Simulation summary

We ran DFT-r2SCAN on the Nb3MoAl2C2 (11-20) surface [P3m1, no. 156] (film thickness 4.6 Å) and found that its nearest-neighbor distance averaged over all atoms is 2.248 Å, its film thickness (nucleus to nucleus) is 3.107 Å and its shortest interatomic distance d_min is 2.033 Å.
When Sn2PtS5Se [Cm, no. 8] is calculated with DFT-PBEsol, the theoretical band gap E_g is 1.12 eV.
When Ru_{Fe} in Fe2Si3 [P-3m1, no. 164] (on 1 of 18 sublattice sites) is calculated with HISS, the average DOS within approximately ±0.4 eV of the Fermi level is 0.357 states/eV per atom.
We ran HISS on the MgSc3In2 (10-10) surface [P-3m1, no. 164] (film thickness 8.6 Å) and found that its average DOS within approximately ±0.2 eV of the Fermi level is 0.658 states/eV per atom.
When the (010) surface of Ni2AuAgSn4 [C2/m] (10.2 Å film) is calculated with DFT-HSE06 (remark: doubtful: it includes the strain energy of another functional's geometry), the γ_surf is 1.00 J/m².
We ran DFT-PBEsol on neutral Li_{i} in Li2TlMnBr6 [P-1, no. 2] (vs. pure elements, 30 atoms/cell) and found that its defect formation enthalpy ΔH_f is -2.28 eV.
We ran r2SCAN+SOC on a neutral Y vacancy in YAu5 [F-43m] (24-atom cell, Y-rich) (remark: doubtful: it includes the strain energy of another functional's geometry) and found that its defect formation enthalpy ΔH_f is 3.75 eV.
We ran DFT-r2SCAN on Ni4Pd3Al [Fmmm, no. 69] and found that its magnetization M is 0.36 μB/atom.
We ran r2SCAN+SOC on Ge_{P} (site 5 of 6) in TaNb3AsP3 [Cm, no. 8] (on 1 of 12 sublattice sites) (remark: doubtful: it includes the strain energy of another functional's geometry) and found that its substitution energy E_sub is 1.88 eV.
We ran DFT-PBEsol on As_{S} (site 1 of 3) in MgZn5S3Te3 [P3m1, no. 156] (on 1 of 9 sublattice sites) and found that its substitution energy E_sub is 1.70 eV.
We ran SevenNet-0 (machine-learned potential) on a neutral Se interstitial in Hf4ZrSe6Te4 [P3m1] (45-atom cell, from the pure elements) (remark: doubtful: it includes the strain energy of another functional's geometry) and found that its defect formation enthalpy ΔH_f is 0.83 eV.
When the (311) surface of fluorite-type PtAl2 [Fm-3m] (3.6 Å film) is calculated with DFT-PBEsol, the workfunction is 4.30 eV.
When the In5Bi (10-10) surface [R32, no. 155] (film thickness 9.9 Å) is calculated with r2SCAN+SOC (remark: doubtful: the cells may differ in a second way, such as a distortion that only some of them made, so their differences needn't come from the stated change), the workfunction is 3.94 eV.
When a 2D sheet of MnRhCl6 [C2, no. 5] (N = 2 layers) is calculated with r2SCAN+rVV10, the cleaving energy is 0.23 J/m².
When S_{Se} in Sc4BiTe2Se [P2/m, no. 10] (on 1 of 4 sublattice sites) is calculated with DFT-PBEsol, the average DOS within approximately ±0.4 eV of the Fermi level is 0.529 states/eV per atom.
When La3ScZn4 [P4/mmm, no. 123] is calculated with DFT-r2SCAN, the average DOS within approximately ±0.4 eV of the Fermi level is 0.951 states/eV per atom.